Simulation summary

When Cd6MgMnS4Se4 (space group No. 10) is calculated with PET-OMat-S (machine-learned potential), the polycrystalline transverse sound velocity is 2.352 km s⁻¹ and the Debye temperature (elastic) is 281.1 K. When Sr4Al6O12S (space group I-43m) is calculated with r2SCAN, the calculated largest energy gap near the Fermi level is 3.774 eV and the calculated energy separation between the highest filled and lowest empty states is 3.774 eV. We ran HSE06 on substitutional tantalum on the niobium site (Ta_Nb) (site 1 of 3) in Nb5Ru (space group No. 12) (1 in 20) (remark: doubtful: it includes the strain energy of another functional's geometry) and found that its ΔE_sub is -0.13 eV. When a (10-10) slab of HfTiSi (space group No. 189) (6.0 Å film) is calculated with rev-vdW-DF2, the average DOS within approximately ±0.2 eV of the Fermi level is 1.429 states/eV per atom.